Relaxed structures from a DFT study of the gas-phase ligand exchange Al(CH3)2Cl + Al(N(CH3)2)3 → Al(N(CH3)2)(CH3)Cl + Al(N(CH3)2)2(CH3)

They can include metastable forms and fragments. Learned potentials proposed many of the starting structures.

The products' complex (2 Al, 8 C, 1 Cl, 24 H and 3 N atoms, singlet), relaxed in ωB97X-D3(BJ):
38
pbc="F F F"
Al 1.579 -0.971 -0.585
C 1.957 -2.703 -1.394
H 2.634 -3.288 -0.749
H 1.068 -3.326 -1.586
H 2.479 -2.572 -2.358
C -2.598 -0.401 0.073
H -3.231 0.261 -0.542
H -3.075 -0.456 1.067
H -2.669 -1.408 -0.37
Cl 3.297 0.248 -0.209
Al -0.769 0.3 0.208
C -0.518 -0.711 -2.465
H 0.104 -0.939 -3.347
H -1.421 -0.176 -2.803
H -0.839 -1.664 -2.023
N 0.234 0.094 -1.483
C 0.656 1.359 -2.107
H -0.222 1.948 -2.422
H 1.238 1.96 -1.4
H 1.285 1.168 -2.993
C 1.08 -0.594 2.279
H 0.309 -0.492 3.061
H 1.827 -1.332 2.619
H 1.585 0.371 2.165
N 0.474 -1.014 1.004
C -0.165 -2.333 1.175
H -0.621 -2.669 0.233
H -0.961 -2.289 1.937
H 0.573 -3.092 1.483
C 0.6 2.695 1.143
H 1.488 2.138 0.807
H 0.752 2.937 2.215
H 0.593 3.661 0.596
N -0.615 1.942 0.924
C -1.781 2.68 1.367
H -2.703 2.102 1.199
H -1.733 2.921 2.449
H -1.89 3.644 0.829

The reactants' complex (2 Al, 8 C, 1 Cl, 24 H and 3 N atoms, singlet), relaxed in ωB97X-D3(BJ):
38
pbc="F F F"
Al 0.862 1.742 -1.231
C 2.654 2.472 -1.492
H 3.334 2.283 -0.645
H 2.607 3.566 -1.632
H 3.134 2.058 -2.397
C -0.656 2.227 -2.354
H -0.812 3.32 -2.355
H -1.592 1.762 -2.007
H -0.504 1.926 -3.406
Cl 0.238 2.138 0.978
Al -0.287 -0.079 0.751
C 1.596 -0.77 2.823
H 1.456 -0.539 3.898
H 2.266 -1.652 2.766
H 2.131 0.086 2.384
N 0.328 -0.988 2.162
C -0.487 -1.966 2.855
H -0.016 -2.971 2.866
H -1.473 -2.064 2.375
H -0.662 -1.68 3.912
C 0.287 -0.964 -1.921
H 0.257 -2.033 -1.652
H -0.734 -0.627 -2.135
H 0.894 -0.865 -2.838
N 0.859 -0.161 -0.825
C 2.216 -0.645 -0.504
H 2.678 -0.006 0.259
H 2.861 -0.623 -1.398
H 2.182 -1.675 -0.113
C -3.019 0.803 0.343
H -3.8 0.565 1.093
H -2.577 1.772 0.619
H -3.537 0.942 -0.629
N -2.005 -0.225 0.267
C -2.554 -1.506 -0.122
H -3.342 -1.856 0.577
H -3.011 -1.477 -1.133
H -1.773 -2.286 -0.139

An intermediate (2 Al, 8 C, 1 Cl, 24 H and 3 N atoms, singlet), relaxed in ωB97X-D3(BJ):
38
pbc="F F F"
Al -1.452 -0.567 1.613
C 0.254 -1.733 1.236
H -0.017 -2.6 0.617
H 0.086 -2.025 2.29
H 1.357 -1.655 1.209
C -2.983 -1.763 1.518
H -2.999 -2.437 2.391
H -3.935 -1.205 1.53
H -2.984 -2.396 0.615
Cl -1.113 0.471 3.446
Al 0.527 -0.081 -0.093
C -2.215 0.41 -0.938
H -3.219 0.782 -0.677
H -1.887 0.9 -1.87
H -2.297 -0.666 -1.136
N -1.261 0.67 0.154
C -1.248 2.107 0.481
H -0.968 2.701 -0.405
H -2.243 2.438 0.822
H -0.523 2.305 1.278
C 1.987 -0.523 -2.49
H 2.573 -1.44 -2.702
H 1.737 -0.066 -3.47
H 2.65 0.171 -1.953
N 0.805 -0.816 -1.704
C -0.03 -1.812 -2.334
H -0.843 -2.139 -1.665
H -0.501 -1.45 -3.271
H 0.549 -2.721 -2.596
C 2.106 2.234 -0.156
H 1.646 2.233 -1.16
H 1.764 3.156 0.359
H 3.201 2.333 -0.301
N 1.759 1.034 0.576
C 2.313 1.036 1.912
H 3.421 1.088 1.897
H 1.954 1.897 2.513
H 2.03 0.128 2.464
